DFT results

Formula	Case	Method	Remark	Result
tin-doped R3m InGaZnO<sub>4</sub> with a dopant concentration of 1.4×10²¹ cm⁻³ (11.1% of the gallium sites)	crystal with separate Ga and Zn layers, neutral dopants in a periodic supercell, undoped r2SCAN lattice parameters, without SOC	LAK on r2SCAN geometries	the same calculation in HSE06 missed its lab check	optical bandgap increase with E<sub>F</sub> raised rigidly in the undoped host bands to give the same electron count 1.323 eV; m*<sub>e</sub>,opt of the undoped host in the RBA at matched carrier density 0.466 m_0; unscreened plasma energy of the undoped host in the rigid-band approximation at the same electron concentration 2.01 eV
P42/mnm phase of SnO<sub>2</sub> containing 1.7×10²¹ tungsten atoms per cm³ in place of 6.25% of its tin atoms	periodic dopants in charge state q = 0, undoped lattice parameters from r2SCAN, w/o SOC	TASK on r2SCAN geometries	the same calculation in HSE06 missed its lab check; dopant states pin the Fermi level, so the carrier count is an estimate	optical bandgap increase with E<sub>F</sub> raised rigidly in the undoped host bands to give the same electron count 0.791 eV; m*<sub>e</sub>,opt of the undoped host in the RBA at matched carrier density 0.339 m_0; unscreened plasma energy of the undoped host in the rigid-band approximation at the same electron concentration 1.30 eV
Fd-3m Ge with [P_Ge] = 1.4×10²¹ cm⁻³ (3.12% of lattice sites)	periodically doped with neutral impurities, r2SCAN cell parameters from before doping, excluding SOC, CB edge read at the L point	r2SCAN	the same calculation in HSE06 missed its lab check; the sampled k-points may miss some valleys	blue shift of the absorption edge of the undoped host at the same electron concentration in jellium 0.621 eV; electron effective mass from the plasma frequency (undoped host in jellium, same n) 0.201 m_0; unscreened free-carrier plasma energy of the undoped crystal with as many electrons and a uniform neutralising background 3.06 eV
bulk ZnO (P63mc) in which lanthanum occupies 2.78% of the zinc positions (impurity density 1.2×10²¹ cm⁻³)	periodic dopants in charge state q = 0, undoped lattice parameters from r2SCAN, w/o SOC	TASK on r2SCAN geometries	the same calculation in HSE06 missed its lab check	optical bandgap increase with E<sub>F</sub> raised rigidly in the undoped host bands to give the same electron count 1.281 eV; m*<sub>e</sub>,opt of the undoped host in the RBA at matched carrier density 0.460 m_0; unscreened plasma energy of the undoped host in the rigid-band approximation at the same electron concentration 1.88 eV
InGaZnO4 (R3m) with H on 6.25% of the O sites (3.1×10²¹ cm⁻³)	crystal with Ga and Zn in separate layers, periodic array of neutral dopants, site beside 1 Ga and 3 Zn, at the undoped r2SCAN lattice, no spin-orbit coupling	TASK on r2SCAN geometries	the same calculation in HSE06 missed its lab check	optical bandgap increase with E<sub>F</sub> raised rigidly in the undoped host bands to give the same electron count 1.906 eV; m*<sub>e</sub>,opt of the undoped host in the RBA at matched carrier density 0.655 m_0; unscreened plasma energy of the undoped host in the rigid-band approximation at the same electron concentration 2.54 eV
GaAs (F-43m) with Se on 3.12% of the As sites (6.9×10²⁰ cm⁻³)	periodic array of neutral dopants, at the undoped r2SCAN lattice, no spin-orbit coupling	TASK on r2SCAN geometries	the same calculation in HSE06 missed its lab check	optical bandgap increase with E<sub>F</sub> raised rigidly in the undoped host bands to give the same electron count 0.728 eV; m*<sub>e</sub>,opt of the undoped host in the RBA at matched carrier density 0.209 m_0; unscreened plasma energy of the undoped host in the rigid-band approximation at the same electron concentration 2.13 eV
InAs (F-43m) with Ge on 1.56% of the In sites (2.8×10²⁰ cm⁻³)	periodic array of neutral dopants, at the undoped r2SCAN+rVV10 lattice, no spin-orbit coupling	LAK on r2SCAN geometries	the same calculation in HSE06 missed its lab check; the sampled k-points may miss some valleys	blue shift of the absorption edge of the undoped host at the same electron concentration in jellium 1.149 eV; electron effective mass from the plasma frequency (undoped host in jellium, same n) 0.242 m_0; unscreened free-carrier plasma energy of the undoped crystal with as many electrons and a uniform neutralising background 1.26 eV
c-Ge (Fd-3m) at a substitutional Bi doping level of 2.0×10²⁰ cm⁻³ (atomic fraction 0.463%)	periodically doped with neutral impurities, r2SCAN cell parameters from before doping, excluding SOC, CB edge read at the L point	TASK on r2SCAN geometries	the same calculation in HSE06 missed its lab check	optical bandgap increase with E<sub>F</sub> raised rigidly in the undoped host bands to give the same electron count 0.299 eV; m*<sub>e</sub>,opt of the undoped host in the RBA at matched carrier density 0.140 m_0; unscreened plasma energy of the undoped host in the rigid-band approximation at the same electron concentration 1.41 eV